Calculated properties

Crystal  Space group  Case  Theory  Remark  Result
wurtzite-type ZnO with magnesium substituted on 66.7% of the cation sites  -  cell relaxed to zero stress, single Mg32Zn16O48 SQS, all units switched together via the layered hexagonal phase  GGA-PBEsol  -  spontaneous polarization (half the charge switched along c) 78.2 μC/cm²
dried amorphous SiO2 substrate with exposed, strained silicon sites and 1.4 × 10¹⁴ free OH groups per cm²  -  Si atom (in C6H16NSi; bonded to 2 H and N, and to O of the surface) of reacted SiH3(NiPr2) (split into C6H16NSi (on O) and H (on Si)), adsorbed at a surface density of 0.69 × 10¹⁴ per cm²  PBEsol ΔSCF on r2SCAN+rVV10 geometries  its lab check passed, but had no case like this; one small patch, and a learned potential made the glass; the surface is metastable, as it has a lower form; other products may be lower  core-level Si 2p3/2 binding energy (from the vacuum level of the adsorbate-free surface, calibrated to one measured line) 106.73 eV; core-level Si 2p3/2 binding-energy shift (relative to the substrate's own line) -1.84 eV
clean Mo(110)  -  reaction C5H13O2Si* + H2O → C5H14O2Si + OH* at a full inhibitor layer of trimethoxy(propyl)silane (bound by Si(nPr)(OMe)3 → SiC5H13O2* + CH2O* + ½ H2; 2.0 per nm²), 1.54 nm² periodic slab model  RPBE//r2SCAN+rVV10  r2SCAN+rVV10 missed its lab check on layers' densities and losses; other bonds change too  reaction energy (from the separated reactants to the adsorbed products) 0.18 eV; reaction energy (from the separated reactants to the separated products) -1.09 eV; desorption energy of the gaseous product -1.26 eV
hexagonal La2O3  P-3m1  vacancy of O next to interstitial H, charge -2, spin 3/2, on the O site with 4 La at a mean 2.39 Å, about C3v symmetry, nucleus: O with 4 La at 2.31 to 2.46 Å, 2.41 Å from the atom with the most spin, mean of 3 alike  HSE  the ground state is unsure  principal ¹⁷O hyperfine value (smallest in size) 1.28 MHz; principal ¹⁷O hyperfine value (middle in size) -1.42 MHz; principal ¹⁷O hyperfine value (largest in size) -3.23 MHz; core-polarization part of the isotropic ¹⁷O hyperfine coupling 1.45 MHz
β-silicon nitride  No. 176  Ta_i center, most favourable atomic arrangement for each defect charge  DD-r2SCAN  the supercell may bias an open shell's anisotropy; not checked against measurements  lowest principal value of the elastic dipole (positive if it expands the crystal) (charge +1, Fermi level at the valence band top) 1.0 eV; middle principal value of the elastic dipole (positive if it expands the crystal) (charge +1, Fermi level at the valence band top) 8.1 eV; highest principal value of the elastic dipole (positive if it expands the crystal) (charge +1, Fermi level at the valence band top) 10.3 eV
gas-phase dissociative electron attachment e⁻ + AsH(NHMe)2 → As(NHMe)2 + H⁻  -  -  ωB97M-V//ωB97X-D3(BJ)  not checked against measurements  thermochemical threshold energy at 0 K 2.16 eV
melt-quenched amorphous InGaZnO4 (quench rate 3 K/ps)  -  Ga atom (bonded to 5 O; 3.89 Å from the defect) at an O vacancy (charge +2; the missing O was bonded to 1 In, 1 Ga and 2 Zn; nearest metals Ga at 1.9 Å, In at 2.1 Å, Zn at 2.5 Å, Zn at 2.5 Å and In at 3.7 Å)  HSE06 on r2SCAN geometries  such values missed their lab check; a learned potential made the glass  quadrupole coupling C_Q of ⁷¹Ga 22.2 MHz
gaseous ZnH(NEtMe)  -  name: (ethylmethylamido)hydridozinc  r2SCAN-D4//ωB97X-D3(BJ)  not checked against measurements  vertical ionization energy 7.47 eV; adiabatic ionization energy 7.29 eV
layer of adsorbed NH on the Al-terminated γ-TiAl(110) slab  -  periodic surface cell of 1.37 square nanometres  RPBE//rev-vdW-DF2  not checked against measurements; the surface itself rearranges; lies above a mixture of thinner and denser layers in rev-vdW-DF2  mean formation energy per adsorbate (11.0 per nm², against NH3(g) and H2(g)) -0.35 eV
heavily doped InAs (F-43m) with 3.12% substitution of In by Zn ([Zn] = 5.6×10²⁰ cm⁻³)  -  neutral dopant repeated periodically, cell clamped at the dopant-free r2SCAN+rVV10 lattice, SO coupling ignored  TASK on r2SCAN geometries  not checked against measurements  band velocity relative to the undoped band's (corrected for the array's band folding, at the Fermi surface) 0.99; spectral weight kept by the unfolded band (at the Fermi surface) 98 %; share of the band on Zn (at the Fermi surface) 1.6 %; share of the band on the replaced atom before doping (at the Fermi surface) 0.8 %
gaseous TaH2Cl  -  name: chlorodihydridotantalum  PBE0-D3(BJ)//ωB97X-D3(BJ)  the singlet is spin-contaminated, so the true gap is probably about twice this  electronic energy of the singlet relative to the triplet 0.26 eV
HZO  No. 2  Cr_Zr center, atomically ordered alloy, growth limit most favourable to defect formation, chromium and zirconium chemical potentials of -4.49 and -9.04 eV, respectively, measured from the elements  r2SCAN with HSE06 band edges  not checked against measurements  formation energy with Fermi level at valence band top (charge +2) -0.49 eV; formation energy with Fermi level at valence band top (charge +1) 0.35 eV; formation energy with Fermi level at valence band top (charge 0) 1.57 eV; formation energy with Fermi level at valence band top (charge -1) 3.41 eV; formation energy with Fermi level at valence band top (charge -2) 8.08 eV; formation energy with Fermi level in mid gap 0.72 eV